Simulation summary

With DFT (PBEsol), we obtain for Li₄Bi₂Al₂Se₃S₅ (space group P1, no. 1) a harmonic mean of the directional hole effective masses of 0.935 m0. With HSE06 hybrid DFT, we obtain for CsSrP (space group P4/nmm, no. 129) a volume of 39.1 Å3/atom. Calculations on La₂Pd₃CuGa₄ (space group P4̄m2, no. 115) (uniaxial strain ε = -1.6% along [100]) with PBEsol+DMFT yield a highest long-lived on-site d-electron moment in the paramagnetic (PM) phase of 0.013 μB, a highest instantaneous on-site magnetic moment of the d electrons of 0.754 μB and an effective mass enhancement of 1.005. Calculations on CoAu₃C₆N₆ (space group P3̄1m, no. 162) with r2SCAN meta-GGA (remark: doubtful: two programs disagree under PBEsol) yield a ΔE_f of 0.34 eV per atom. With r2SCAN+rVV10, we obtain for NbRuCu₄ (space group F4̄3m, no. 216) a DOS near E_F (about ±0.2 eV) of 0.555 states/eV per atom. Calculations on tetragonal InTe (space group I4/mcm, no. 140) (uniaxial strain ε = +0.8% along [001]) with BEEF-vdW yield a median optical excitation energy of 2.743 eV, an E_strain of 0.292 meV atom⁻¹ and a uniaxial stress (+ tensile, − compressive) of 0.335 GPa. Calculations on Sc₃Se₂S (space group Immm, no. 71) with MS1 (remark: doubtful: it includes the strain energy of another functional's geometry) yield a ΔE_f of -1.73 eV per atom. Calculations on Rh₆MnCuGa₈ (space group I4/mmm, no. 139) with N12 yield a net spin moment of 0.12 μB per atom. With DFT-LDA, we obtain for TiCo₄Pt (space group F4̄3m, no. 216) a net spin moment of 0.78 μB per atom. With HSE06 hybrid DFT, we obtain for Sr₂CuCrO₃S (space group Pmmn, no. 59) (up-down-up-down spin configuration) a net spin moment of 0.00 μB per atom. With PET-OMat-S (machine-learned potential), we obtain for WFe₂AuN (space group P4/mmm, no. 123) (remark: not the ground state) a volume of 12.6 Å3/atom. With DFT (PBEsol), we obtain for InGaO₃ (space group C2/c, no. 15) a m_e* of 0.20 m0. With rVV10, we obtain for WSTe (space group Cm, no. 8) a computed smallest direct gap of 0.634 eV. With MACE-MPA-0+D3(BJ) (machine-learned potential), we obtain for NbOBrI₂ (space group C2/m, no. 12) (under biaxial strain of -1% in the (010) plane) a volume of 29.0 Å3/atom. Calculations on Na₂SiMoN₄ (space group I4̄, no. 82) (under biaxial strain of +1.5% in the (001) plane) with DFT (PBEsol) yield an E_strain of 2.013 meV atom⁻¹ and an average in-plane stress (tensile positive) of 1.577 GPa. With r2SCAN meta-GGA, we obtain for D023 Pd₃In (uniaxial strain ε = +0.5% along [001]) an E_strain of 0.076 meV atom⁻¹ and a uniaxial stress (+ tensile, − compressive) of 0.345 GPa.